crystal & case & method & remark & energy relative to 0.875 perovskite BaTiO3 + 0.125 perovskite CaTiO3 [meV per formula unit] \\
\hline
BaTiO₃ (perovskite, 8 f.u. cell, 1 Ca in place of Ba) & at zero stress & LDA & not checked against measurements & 66.5 \\